Calculated properties

At the r2SCAN+rVV10 level, BaAgBi (P6_3/mmc) shows an elastic stiffness C11 of 95.5 GPa, an elastic stiffness C12 of 34.0 GPa, an elastic stiffness C13 of 21.0 GPa, an elastic stiffness C33 of 48.4 GPa and an elastic stiffness C44 of 24.5 GPa.
According to r2SCAN+U, Mn3Fe2V(PO4)6 (P1) has an elastic stiffness C44 of 59.0 GPa, an elastic stiffness C55 of 53.1 GPa, an elastic stiffness C66 of 49.8 GPa, an elastic stiffness C14 of 0.5 GPa, an elastic stiffness C15 of 7.3 GPa and an elastic stiffness C16 of -1.2 GPa.
At the r2SCAN+U level, K6Co2O7 (P2_1/c) shows an elastic stiffness C11 of 64.2 GPa, an elastic stiffness C12 of 29.4 GPa, an elastic stiffness C13 of 25.2 GPa, an elastic stiffness C22 of 69.3 GPa, an elastic stiffness C23 of 27.9 GPa and an elastic stiffness C33 of 55.1 GPa.
At the r2SCAN level, SrRu2Zn2C (P4/mmm) shows an elastic stiffness C11 of 303 GPa, an elastic stiffness C12 of 79.7 GPa, an elastic stiffness C13 of 70.1 GPa, an elastic stiffness C33 of 163 GPa, an elastic stiffness C44 of 60.6 GPa and an elastic stiffness C66 of 81.0 GPa.
According to r2SCAN+rVV10, In3Se2 (Fdd2) has an elastic stiffness C11 of 79.5 GPa, an elastic stiffness C12 of 34.4 GPa, an elastic stiffness C13 of 20.2 GPa, an elastic stiffness C22 of 63.9 GPa, an elastic stiffness C23 of 29.6 GPa and an elastic stiffness C33 of 59.4 GPa.
According to r2SCAN+rVV10, CsH3PO3F (P21/c) has an elastic stiffness C46 of 1.3 GPa.
At the r2SCAN level, Y2CoRhGa4 (Amm2) shows an elastic stiffness C44 of 7.9 GPa, an elastic stiffness C55 of 43.8 GPa and an elastic stiffness C66 of 73.3 GPa.
At the r2SCAN level, PdSi4P4 (P1) shows an elastic stiffness C24 of 28.7 GPa, an elastic stiffness C25 of -6.6 GPa, an elastic stiffness C26 of -10.4 GPa, an elastic stiffness C34 of -3.5 GPa, an elastic stiffness C35 of 21.9 GPa and an elastic stiffness C36 of 5.8 GPa.
At the r2SCAN+U level, ordered MgW0.5Mo0.5O3 (P2_1/c) shows an elastic stiffness C46 of 5.4 GPa.
According to r2SCAN+rVV10, C15H11BrO2S (P-1) has an elastic stiffness C44 of 6.9 GPa, an elastic stiffness C55 of 8.0 GPa, an elastic stiffness C66 of 4.3 GPa, an elastic stiffness C14 of -0.9 GPa, an elastic stiffness C15 of -1.1 GPa and an elastic stiffness C16 of 0.0 GPa.
At the r2SCAN+rVV10 level, BaRhBi (C2/m) shows an elastic stiffness C46 of 8.6 GPa.
At the r2SCAN level, Ti4WGe3 (I4/mcm) shows an elastic stiffness C11 of 327 GPa, an elastic stiffness C12 of 109 GPa, an elastic stiffness C13 of 75.0 GPa, an elastic stiffness C33 of 314 GPa, an elastic stiffness C44 of 56.4 GPa and an elastic stiffness C66 of 115 GPa.